Calculated properties

HSE06 predicts that the point defect V_S[0] (next to 2 Ti and 1 Zr) in a sheet of TiZr2S6 (27-atom simulation cell) (remark: doubtful: the cells may be in different spin or electronic states, so their differences needn't come from the stated change) has an electron affinity of 4.94 eV.
vdW-DF-C09 gives the (001) surface of CaMn4Ge6 [I-42m] (13.1 Å film) (remark: doubtful: it includes the strain energy of another functional's geometry) a surface energy of 1.66 J/m2.
PBEsol predicts that GaZn2La [Pmma] has a density of states within about 0.4 eV of the Fermi level of 0.441 states/eV per atom.
rVV10 predicts that Ga21In3Te10Br2S12 [P31m] (pair in the middle configuration) has a lattice constant a of 6.802 Å, a lattice constant c of 33.11 Å and a shortest distance between the two Br atoms of 4.579 Å.
r²SCAN predicts that La6P5S(010) [C2/m] (12.6 Å slab) has a surface energy of 1.41 J/m2.
r²SCAN gives the (110) surface of TiVCrMn [F-43m] (4.1 Å film) a work function of 4.42 eV.
r2SCAN-L predicts that a neutral Sb interstitial in HfMoSb4 [Cm] (48-atom cell, from the pure elements) (remark: doubtful: it includes the strain energy of another functional's geometry) has a formation energy of 4.17 eV.
PET-OMat-S (machine-learned potential) predicts that Sc2Mn3Al [R-3m] has a volume of 14.8 Å³/atom.
M06-SX predicts that Al3InN4 [Amm2] has a computed band gap of 3.66 eV.
PBEsol predicts that Co4NbTi5 [P4/mmm] has an elastic constant C13 of 149.3 GPa, an elastic constant C33 of 145.8 GPa, an elastic constant C44 of 69.12 GPa, a largest spin moment on one atom of 0.760 μB, a Poisson's ratio (Hill average) of 0.381 and a longitudinal speed of sound in a polycrystal of 5.524 km/s.
HISS gives the point defect V_Se[0] (site 1 of 2) in a sheet of Mo2SSe2Te (36-atom simulation cell) (remark: doubtful) an ionization potential of 5.13 eV.
HSE06 predicts that ZnCaPbS3 [Cmcm] has a computed band gap of 2.89 eV.